Calculated properties

La2InGe [#123] was studied in DFT-PBEsol, where its lowest optical phonon at the zone centre (negative if imaginary) equals 66.39 cm⁻¹.
K4SiCN4 [#12] was studied in rMS-RPBEl (remark: doubtful: the cell and its end members may not have kept one structure), where its energy of mixing from K2CN2 and K2SiN2 in the C2/m structure equals 20.49 meV/atom.
InAlB2P4 [Pmm2] was studied in hybrid DFT (HSE06), where its calculated band gap equals 1.2 eV.
kesterite Ag2ZnSiS4 (+1.6% uniaxial strain along [110]) was studied in hybrid DFT (HSE06) (remark: without LO-TO splitting), where its top optical phonon equals 504 cm-1.